Calculated properties

Formula, Space group, System, Theory, Remark, Result
NH2O⁻ attack on cluster-modeled low-k organosilicate (Si(OH)3-CH3) in water with Si-C bond rupture, -, "plus 3 explicit H2O, etchant conc. 1 M, proceeding associatively", ωB97M-V/SMD//B3LYP-D4, "this method missed its lab check; the change with temperature is unreliable; B3LYP-D4 and ωB97M-V disagree, so the saddle may be misplaced", activation free energy at 80 °C (largest rise from the reactants or any earlier minimum) 135.4 kJ mol⁻¹; common logarithm of the transition-state theory (TST) rate per bond per second in 1 molar etchant at 80 °C -7.2
hafnium zirconium oxide HfZrO4, #7, "O_{i} defect, polar orthorhombic phase, Hf and Zr in alternate (001) planes, charge +1, spin 1/2, about C1 symmetry, nucleus: O with 2 Zr at 2.04 to 2.21 Å and 1 Hf at 2.14 Å, 2.45 Å from the atom with the most spin", HSE06, this charge is never the stable one, ¹⁷O isotropic hyperfine coupling constant -4.35 MHz; electron–nuclear dipolar coupling constant T for ¹⁷O (A∥ = A_iso + 2T) -6.55 MHz; ¹⁷O quadrupole coupling constant 1.39 MHz; η_EFG 0.81; spin density integrated over the atom's Voronoi cell 0.036 electrons; l = 0 projected spin population in the atom's PAW sphere 0.001 electrons
gaseous [AlH3]2, -, -, PBE0-D3(BJ), -, "r_min(Al–H), centre to ligand 1.576 Å; longest Al–H coordination distance at the Al center 1.740 Å; IAO partial charge of the central Al atom 0.63 e; central-atom Al charge from Bader charge analysis 2.25 e; through-space distance between the two central atoms 2.598 Å"
polar orthorhombic ZrO2(001) thin film (space group Pca2_1) with cobalt-terminated CoSi2(001) top and bottom electrodes shorted together, -, "ferroelectric: 8 cation layers, single domain, electrodes: fluorite-type CoSi2 strained to the ferroelectric, interfaces: abrupt, polarization reference: cubic fluorite", r2SCAN+rVV10, not checked against measurements, "through-thickness electric field in the film (positive along P, negative against it) 6.4 MV/cm"